Simulation summary

[OFR2] HfZr3P4 in P3m1, neutral P vacancy (site 3 of 4), 32-atom cell, from the pure elements (remark: doubtful: it includes the strain energy of another functional's geometry): E_f = 4.10 eV
[mBEEF] Zr2V3Al in R-3m, neutral Al vacancy, 24-atom cell, from the pure elements (remark: doubtful: it includes the strain energy of another functional's geometry): E_f = 3.83 eV
[DFT (PBEsol)] trigonal CrLaP2O8 in P-3, No. 147, neutral phosphorus vacancy, 36-atom supercell, referenced to the pure elements (remark: doubtful: two programs disagree under PBEsol): E_f = 8.41 eV
[DFT (PBEsol)] CrCo3 in P63/mmc, neutral Co vacancy, 24-atom cell, Co-rich (remark: doubtful): E_f = 2.32 eV
[hybrid DFT (HSE06)] hexagonal Cu2Nb in P6_3/mmc, No. 194, neutral antisite copper on the niobium sublattice, Cu-rich case, periodic cell with 36 atoms (remark: doubtful: it includes the strain energy of another functional's geometry): E_f = 0.04 eV
[r2SCAN+SOC] Y3Pt2Zn9 in C2/m, neutral Zn vacancy (8-fold site), 28-atom cell, from the pure elements (remark: doubtful: it includes the strain energy of another functional's geometry): E_f = 1.39 eV
[N12] rhombohedral In2ScRbCl6 in R3, No. 146, neutral chlorine self-interstitial, 30-atom supercell, referenced to the pure elements (remark: doubtful: it includes the strain energy of another functional's geometry): E_f = -0.04 eV
[DFT (r2SCAN)] hexagonal CuSc4C2Sb in P-6m2, No. 187, neutral antisite antimony on the copper sublattice, 32-atom supercell, referenced to the pure elements: E_f = -2.33 eV
[PET-OMAD-S (machine-learned potential)] tetragonal CuMoTiHf in P4mm, No. 99, neutral antisite molybdenum on the hafnium sublattice, 32-atom supercell, referenced to the pure elements: E_f = 0.58 eV
[DFT (PBEsol)] monoclinic Rh4Mg8Ca in C2/m, No. 12, neutral antisite magnesium on the rhodium sublattice, 26-atom supercell, referenced to the pure elements: E_f = 0.99 eV
[MACE-MPA-0 (machine-learned potential)] monoclinic Al2In6N5P3 in Cm, No. 8, neutral phosphorus vacancy (site 2 of 3), 32-atom supercell, referenced to the pure elements: E_f = 1.18 eV
[DFT (PBEsol)] orthorhombic SnGeTe2 in Fdd2, No. 43, neutral antisite tin on the germanium sublattice, 32-atom supercell, referenced to the pure elements: E_f = -0.41 eV